First-principles data

Sr3Zn6Ga3Pb2Ge (Fmm2) / PET-OMAD-S (machine-learned potential) / highest zone-centre vibration of the computed cell 212.1 cm⁻¹ / energy of mixing from SrZn2GaGe and SrZn2GaPb in the I4mm structure 1.963 meV/atom
orthorhombic Zr2CoNiGe2 (Pmc21, No. 26) / DFT-PBEsol / volume 15.1 Å³/atom
CoCu2Al4 (Cm), (010) surface, 6.9 Å film / HISS / computed band gap 0.00 eV
tetragonal Ba3CaMg4P4H4 (I4mm, No. 107) / DFT-HSE06 / formation energy -0.88 eV/atom
orthorhombic Ga2In3BAsSb5 (Pmm2, No. 25) / DFT-PBEsol / volume 28.4 Å³/atom
monoclinic ZrTi4 (C2/m, No. 12), Sc-for-Ti substitution, 1 out of 24 / DFT (LDA) / density of states within about 0.4 eV of the Fermi level 1.617 states/eV per atom
monoclinic CsMgTlTe2(010) surface (C2/m, No. 12), thickness t = 4.7 Å / AM05 / electron affinity 1.30 eV
triclinic LaGaAl2O6 (P-1, No. 2) / MACE-MPA-0+D3(BJ) (machine-learned potential) / bulk modulus 128 GPa
trigonal ZrNbCN (P3m1, No. 156), Hf-for-Zr substitution (site 3 of 3), 1 out of 12 / DFT-r2SCAN / lattice constant a 3.134 Å / lattice constant c 16.59 Å / mean distance from the doped site to its 6 nearest neighbours 2.286 Å / change in volume per atom -0.166 %
tetragonal TiS2 (I41/amd, No. 141), Sn-for-Ti substitution, 1 out of 8 / DFT-r2SCAN / computed gap between filled and empty levels 0.000 eV
AlB2-type ScB2, Sr-for-Sc substitution, 1 out of 8 / r2SCAN+SOC / density of states within about 0.4 eV of the Fermi level 0.283 states/eV per atom
trigonal CaAg2S2 (P-3m1, No. 164) / SevenNet-0 (machine-learned potential) / formation energy -0.88 eV/atom
trigonal Sn3Si5 (P3m1, No. 156), Al-for-Sn substitution (next to 3 Si and 1 Sn), x_Al = 8.33% / DFT-PBEsol / density of states within about 0.4 eV of the Fermi level 0.180 states/eV per atom
tetragonal SrRu2GeP (I4mm, No. 107) / DFT-PBEsol / elastic constant C33 100.9 GPa / elastic constant C44 68.50 GPa / Poisson's ratio (Hill average) 0.210
hexagonal Co3N, B-for-N substitution, 1 out of 6 / r2SCAN+rVV10 (remark: doubtful: it includes the strain energy of another functional's geometry) / substitution energy -0.19 eV
La3IrPt2 (C2/m), Ni substituting for Pt (site 1 of 2), 1 in 12 / DFT-HSE06 / density of states within about 0.4 eV of the Fermi level 0.485 states/eV per atom
CuPS3 (P42/mnm), Pt substituting for Cu, 25% Pt / DFT-PBEsol (remark: doubtful) / net spin moment of the cell 0.222 μB / largest spin moment on one atom 0.061 μB
HfV2O6 (C2/m), (110) surface, 12.9 Å film / DFT-r2SCAN / largest spin moment on one atom 0.809 μB
MgPd2As, film with its surfaces parallel to the (001) planes, ca. 8 Å thick, in the ordered crystal's own setting / DFT-r2SCAN / work function 4.52 eV
In7P3As4 (R3), Sn substituting for As (site 2 of 2), 1 in 8 / TM (remark: doubtful) / net spin moment of the cell 0.241 μB / largest spin moment on one atom 0.043 μB
monoclinic Ag2HgGeS3Te (Cm, No. 8), Cl-for-Te substitution, 1 out of 4 / DFT-r2SCAN / substitution energy -0.22 eV
orthorhombic GaAlSb2(100) surface (Pmn21, No. 31), thickness t = 13.0 Å / MS1 (remark: doubtful: it includes the strain energy of another functional's geometry) / surface energy 0.54 J/m2
rhombohedral PtPbBi6I12 (R-3, No. 148), Cl-for-I substitution (2-fold site), 1 out of 24 / rVV10 / substitution energy -0.36 eV
tetragonal Si3Ge2Sn(100) surface (I-4m2, No. 119), 8.0 Å layer with hydrogen surface passivation / MS-B86bl / ionization energy 4.36 eV
tetragonal Rb4Mg4BiAs3 (I4mm, No. 107) / SCAN+rVV10 (remark: doubtful: it includes the strain energy of another functional's geometry) / energy of mixing from RbMgAs and RbMgBi in the P4/nmm structure 17.76 meV/atom
tetragonal Ti3Nb2C2N3 (I4/mmm, No. 139) / PET-OMAD-S (machine-learned potential) / shear modulus (Hill average) 150.1 GPa / Young's modulus (Hill average) 379.6 GPa / elastic constant C11 463.8 GPa / elastic constant C12 230.9 GPa / elastic constant C13 115.8 GPa / elastic constant C33 564.5 GPa
Mg4YPt2 (P42/mnm), neutral Mg-on-Y antisite, 28-atom cell, from the pure elements / rev-vdW-DF2 (remark: doubtful: it includes the strain energy of another functional's geometry) / formation energy 1.23 eV
trigonal CsKNaP(10-10) surface (P-3m1, No. 164), thickness t = 4.5 Å / DFT-PBEsol / work function 1.75 eV
trigonal Hf2Pd3In(10-10) surface (P-3m1, No. 164), thickness t = 4.0 Å / DFT-PBEsol / surface energy 1.68 J/m2
orthorhombic ZrSc2RhCu2Al3 (Amm2, No. 38) / DFT-r2SCAN / formation energy -0.63 eV/atom
monoclinic Ta5Nb3N12 (Pm, No. 6) / PET-OMAD-S (machine-learned potential) / bulk modulus 322 GPa
tetragonal BaSr3Ti4O12 (P4/mmm, No. 123), K-for-Sr substitution (site 1 of 2), 1 out of 6 / r2SCAN+rVV10 / substitution energy 4.86 eV